LAK + Landauer transport run on C at the Σ5 (310)[001] symmetric tilt grain boundary in bcc Mo, interstitial, 1.27 solute atoms/nm² (remark: the same calculation in r2SCAN missed its lab check on pure metals' clean boundaries; may not be converged) finished: Δγ_GB (specific resistance change from the clean GB) = 0.095 fΩ m², area-normalized resistance = 0.798 fΩ m², ⟨R⟩, average electron reflection probability = 48.5 %, Landauer conductance per unit cross-sectional area = 0.6084 ×10¹⁵ S/m²
LAK + Landauer transport run on interstitial C at the asymmetric 52.2° grain boundary (3 -4 0)/(2 -11 10) (Σ75) in fcc Rh, site ranked 128 of 141 from the most stable by a learned potential, 0.92 solute atoms per nm² (remark: the same calculation in r2SCAN missed its lab check on pure metals' clean boundaries) finished: Δγ_GB (specific resistance change from the clean GB) = 0.053 fΩ m², area-normalized resistance = 0.456 fΩ m², average electron reflection coefficient, incident from the (3 -4 0) grain = 51.8 %, average electron reflection coefficient, incident from the (2 -11 10) grain = 51.4 %, Landauer conductance per unit cross-sectional area = 1.133 ×10¹⁵ S/m²
r²SCAN + Landauer transport run on interstitial C at the Σ7 (321)[-111] symmetric tilt grain boundary in CsCl-type RuAl, 3.0 at/nm² of solute (remark: this method missed its lab check on pure metals' clean boundaries; the functionals differ widely on the added resistance; may not be converged) finished: Δγ_GB (specific resistance change from the clean GB) = -0.010 fΩ m², area-normalized resistance = 1.11 fΩ m², ⟨R⟩, average electron reflection probability = 60.3 %, Landauer conductance per unit cross-sectional area = 0.5434 ×10¹⁵ S/m²
PBEsol + Landauer transport run on C substituting for Si at the Σ3 (112)[1-10] symmetric tilt grain boundary in fluorite CoSi2, 2.89 at/nm² of solute (remark: the same calculation in r2SCAN missed its lab check on pure metals' clean boundaries; the solute changed the boundary's structure; may not be converged) finished: Δγ_GB (specific resistance change from the clean GB) = 0.96 fΩ m², area-normalized resistance = 2.56 fΩ m², ⟨R⟩, average electron reflection probability = 67.7 %, Landauer conductance per unit cross-sectional area = 0.2643 ×10¹⁵ S/m²
LAK + Landauer transport run on Al at the (11-24)[1-100] symmetric tilt grain boundary in hcp Ru, substituting for Ru, 1.55 solute atoms per nm² (remark: the same calculation in r2SCAN missed its lab check on pure metals' clean boundaries; may not be converged) finished: Δγ_GB (specific resistance change from the clean GB) = 0.064 fΩ m², area-normalized resistance = 0.813 fΩ m², ⟨R⟩, average electron reflection probability = 59.0 %, Landauer conductance per unit cross-sectional area = 0.7254 ×10¹⁵ S/m²
PBEsol + Landauer transport run on Ru_Ni at the Σ5(310)[001] STGB in NiAl (CsCl structure), 1.29 at/nm² of solute (remark: the same calculation in r2SCAN missed its lab check on pure metals' clean boundaries; may not be converged) finished: Δγ_GB (specific resistance change from the clean GB) = 0.023 fΩ m², area-normalized resistance = 0.579 fΩ m², ⟨R⟩, average electron reflection probability = 36.8 %, Landauer conductance per unit cross-sectional area = 0.6360 ×10¹⁵ S/m²
PBEsol + Landauer transport run on asymmetric Σ75 grain boundary (3 -4 0)/(2 -11 10) (52.2°) of Cu (fcc) with C at the interface, lowest-energy structure located, 2.09 solutes per nm² (remark: the same calculation in r2SCAN missed its lab check on pure metals' clean boundaries; may depend on the cell's size; may not be converged) finished: Δγ_GB (specific resistance change from the clean GB) = 0.111 fΩ m², area-normalized resistance = 0.307 fΩ m², ⟨R⟩, average electron reflection probability = 26.4 %, Landauer conductance per unit cross-sectional area = 0.8605 ×10¹⁵ S/m²
PBEsol + Landauer transport run on B at the Σ11 (113) symmetric tilt boundary about [1-10] in fcc Ir, interstitial, 8.16 solute atoms/nm² (remark: the same calculation in r2SCAN missed its lab check on pure metals' clean boundaries; may not be converged) finished: Δγ_GB (specific resistance change from the clean GB) = 0.145 fΩ m², area-normalized resistance = 0.423 fΩ m², ⟨R⟩, average electron reflection probability = 46.5 %, Landauer conductance per unit cross-sectional area = 1.098 ×10¹⁵ S/m²
r²SCAN + Landauer transport run on Si_Al substitution at the Σ5 (210)[001] STGB in Cu3Au-type Al3Sc, 2.68 at/nm² of solute (remark: this method missed its lab check on pure metals' clean boundaries; may not be converged) finished: Δγ_GB (specific resistance change from the clean GB) = 0.24 fΩ m², area-normalized resistance = 1.77 fΩ m², ⟨R⟩, average electron reflection probability = 50.5 %, Landauer conductance per unit cross-sectional area = 0.2847 ×10¹⁵ S/m²
PBEsol + Landauer transport run on Cl substituting for Si at the (011) twin boundary in C54 TiSi2, 3.53 solute atoms per nm², with a the shortest axis and c the longest (remark: the same calculation in r2SCAN missed its lab check on pure metals' clean boundaries) finished: Δγ_GB (specific resistance change from the clean GB) = 1.32 fΩ m², area-normalized resistance = 2.10 fΩ m², ⟨R⟩, average electron reflection probability = 56.2 %, Landauer conductance per unit cross-sectional area = 0.2675 ×10¹⁵ S/m²
r²SCAN + Landauer transport run on Cl at the asymmetric 31° grain boundary (-5 -3 4)/(-3 2 1) in θ-CuAl2, lowest arrangement found, 3.63 solute atoms per nm² (remark: this method missed its lab check on pure metals' clean boundaries; the solute changed the boundary's structure) finished: Δγ_GB (specific resistance change from the clean GB) = 0.631 fΩ m², area-normalized resistance = 1.63 fΩ m², average electron reflection coefficient, incident from the (-5 -3 4) grain = 61.3 %, average electron reflection coefficient, incident from the (-3 2 1) grain = 60.1 %, Landauer conductance per unit cross-sectional area = 0.3723 ×10¹⁵ S/m²
LAK + Landauer transport run on Sn substituting for Ni at the (110) twin boundary in MnP-type NiSi, 1.47 solute atoms per nm² (remark: the same calculation in r2SCAN missed its lab check on pure metals' clean boundaries; may not be converged) finished: Δγ_GB (specific resistance change from the clean GB) = 0.050 fΩ m², area-normalized resistance = 1.24 fΩ m², ⟨R⟩, average electron reflection probability = 42.6 %, Landauer conductance per unit cross-sectional area = 0.3440 ×10¹⁵ S/m²